DFT results

Task: estimate the rev-vdW-DF2 result for the decomposition of surface-bound SiH2F to surface-bound SiHF and hydrogen adatom on Ir(211) (remark: not checked against measurements; a pose with a barely broken bond is lower).
Answer: energy of reaction with all species adsorbed separately -1.43 eV

Q: What does rev-vdW-DF2//r2SCAN+rVV10 give for the reaction [C6H6N]* + WF6 → F* + [C6H6N]WF5 at a full inhibitor layer of aniline (bound by aniline + OH* → C6H6N* + H2O; 4.5 per nm²) on OH-terminated amorphous Al2O3 (7.2 OH nm⁻²) (in-plane cell area 1.11 nm²) (remark: not checked against measurements; one patch of a glass that a learned potential made; the slab has a lower form)?
A: The reaction energy including product desorption, relative to the separated reactants is 0.66 eV.

Q: What does r2SCAN+rVV10//rev-vdW-DF2 give for the decomposition of surface-bound SiH2Cl2 to surface-bound SiHCl2 and hydrogen adatom on Mo(321) (remark: not checked against measurements)?
A: The energy of reaction with all species adsorbed separately is -3.07 eV.

Q: What does optB88-vdW//rev-vdW-DF2 give for Al/Sc-terminated Al3Sc(111): AlH2(N(CH3)2)* -> AlH2* + N(CH3)2* (remark: this method puts whole depositions too far uphill)?
A: The energy of reaction with all species adsorbed separately is 0.31 eV.

Q: What does RPBE//r2SCAN+rVV10 give for the reaction SiH2Cl* + H* → SiH2* + HCl(g) (elimination from an adsorbed fragment; the group's Cl leaves with the other site's H, and its Si atom bonds to that site) at two bonded surface atoms (Si-SiH2Cl and Si-H) on otherwise H-covered Si(110) (1.25 nm² cell) (remark: not checked against measurements)?
A: The energy change of reaction, final state = separated products is 2.04 eV, the reaction energy ΔE before by-product desorption, products adsorbed is 2.09 eV and the E_des (product) is -0.05 eV.

Task: estimate the r2SCAN+rVV10//rev-vdW-DF2 result for the elementary step CHCNCH* → CHNCC* + H* at the Al/Co-terminated (110) surface of CoAl (remark: not checked against measurements; the slab's lower magnetic state isn't used).
Answer: energy of reaction with all species adsorbed separately 0.29 eV

Task: estimate the r2SCAN+rVV10 result for the reaction HfCp(NMe2)3 → C11H22HfN3* + H* (by C-H scission; HfCp(NMe2)3 = (cyclopentadienyl)tris(dimethylamido)hafnium) at a full inhibitor layer of ethanol (bound by EtOH → C2H5O* + ½ H2; 5.7 per nm²) on clean Ru(0001) surface (in-plane cell area 1.57 nm²) (remark: not checked against measurements; a product has no bond to the surface, and might desorb; the inhibitors move aside, over an unknown barrier).
Answer: reaction energy from the separated reactants to the adsorbed products 0.83 eV

Task: estimate the rev-vdW-DF2//r2SCAN+rVV10 result for the reaction [C4H9S]* + ZrCl4 → Cl* + [C4H9S]ZrCl3 at a full inhibitor layer of butanethiol (bound by BuSH → C4H9S* + ½ H2; 5.6 per nm²) on bare TiN(100) (1.78 nm² cell) (remark: not checked against measurements; other bonds change too; the reference layer relaxed to a lower form).
Answer: reaction energy including product desorption, relative to the separated reactants 1.80 eV